r²SCAN+rVV10 predicts that the reaction O-H* + ReF6 → O-ReF5* + HF (first ligand exchange) on alpha-cristobalite SiO2 (101) surface, single silanol coverage 4.9 /nm² (1.63 nm² slab cell) has a ΔE_ZPE of the intrinsic activation barrier (adsorbed state → TS) of -0.05 eV, a zero-point vibrational energy (ZPVE) correction to the TS energy, relative to the separated reactants of -0.04 eV, a zero-point correction to E_ads before reaction of 0.01 eV and a zero-point vibrational energy (ZPVE) correction to the reaction energy between separated reactants and separated products of -0.06 eV.

r²SCAN+rVV10 gives the reaction H(g) + F* → HF(g) (abstraction by a radical) at a surface C atom on otherwise H-passivated C(111) diamond surface (next to an H-covered C atom, in-plane cell area 0.88 nm²) a ΔE_ZPE of the intrinsic activation barrier (adsorbed state → TS) of -0.01 eV, a zero-point vibrational energy (ZPVE) correction to the TS energy, relative to the separated reactants of 0.01 eV, a zero-point correction to E_ads before reaction of 0.01 eV and a zero-point vibrational energy (ZPVE) correction to the reaction energy between separated reactants and separated products of 0.15 eV.

r²SCAN+rVV10 gives the reaction O-H* + Si2Cl6 → O-Si(SiCl3)Cl2* + HCl (first ligand exchange; SiCl3 = trichlorosilyl) on OH-saturated 4H-SiC(0001) surface, one OH per top Si (periodic cell with a 0.98 nm² cross section) (remark: on the hexagonally stacked one of this polytype's two terraces) a ΔZPE‡ relative to the adsorbed pre-reaction complex of -0.01 eV, a ZPE contribution to the barrier height measured from the separated reactants of 0.00 eV, a zero-point correction to the adsorption energy of the unreacted molecule of 0.01 eV and a change in zero-point energy from isolated reactants to isolated products of -0.12 eV.

r²SCAN+rVV10 gives the reaction PH2C(CH3)3(g) → PHC(CH3)3* + H* (dissociative adsorption; PHC(CH3)3 goes to the In atom and H to the Sb atom) at two bonded surface atoms (bare In and bare Sb) on clean InSb(110) surface (1.80 nm² slab cell) a ΔE_ZPE of the intrinsic activation barrier (adsorbed state → TS) of -0.13 eV, a zero-point vibrational energy (ZPVE) correction to the TS energy, relative to the separated reactants of -0.11 eV, a zero-point correction to E_ads before reaction of 0.02 eV and a zero-point energy correction to the reaction energy from the separated reactants to the product of -0.06 eV.

r²SCAN+rVV10 predicts that the etch step (*Ge)GeCl3 + Cl(g) → *Ge• + GeCl4(g) (Cl• breaking the last Ge-Ge back bond; once the site has reacted with 2 HCl) on Ge(111):H with one H per top Ge (lateral cell area of 1.25 nm²) has a change in zero-point energy from the adsorbed state to the transition state of 0.01 eV.

r²SCAN+rVV10 gives the ligand transfer F* + Ga(CH3)3 → CH3* + GaF(CH3)2, which hands CH3 to a top Hf atom (originally bonded to 6 F) on amorphous HfF4 (lateral cell area of 1.39 nm²) (remark: one site of one small amorphous model) a change in zero-point energy from the adsorbed state to the transition state of -0.02 eV, a ZPE correction to E_TS (referenced to separated reactants) of 0.08 eV, a ΔZPE of adsorption before reaction of 0.09 eV and a zero-point vibrational energy correction to the overall reaction energy, separated reactants to separated products of -0.02 eV.

r²SCAN+rVV10 predicts that the etch step (*N)Si(OH)3 + H2O(g) → *NH + Si(OH)4(g) (H2O breaking the last Si-N back bond; once the site has reacted with 2 H2O; the site also has a dative bond to *NH2) on (10-10) surface of β-Si3N4 terminated by NH2 (4.5 nm⁻²) and NH (4.5 nm⁻²) (periodic slab with a lateral area of 1.32 nm²) has a vibrational zero-point correction to ΔE‡ with respect to the pre-reaction adsorption complex of -0.08 eV, a zero-point vibrational energy (ZPVE) contribution to the transition state energy relative to isolated reactants of 0.03 eV, a ΔZPE for reactant adsorption of 0.11 eV and a zero-point contribution to ΔE_rxn from separated reactants to separated products of -0.04 eV.

r²SCAN+rVV10 gives the reaction O-H* + GaMe3 → O-GaMe2* + CH4 (first ligand exchange) on hydroxylated (001) surface of anatase TiO2, bearing 4.7 terminal OH groups per square nanometre (1.28 nm² slab cell) a ΔE_ZPE of the intrinsic activation barrier (adsorbed state → TS) of -0.10 eV, a zero-point vibrational energy (ZPVE) correction to the TS energy, relative to the separated reactants of -0.04 eV, a zero-point correction to E_ads before reaction of 0.06 eV and a zero-point vibrational energy (ZPVE) correction to the reaction energy between separated reactants and separated products of 0.04 eV.